DFT results

With PBEsol, we obtain for monoclinic CuLiO$_2$ (C2/m, no. 12) an average distance from the Li site to its 6 nearest neighbors of 2.115 angstrom.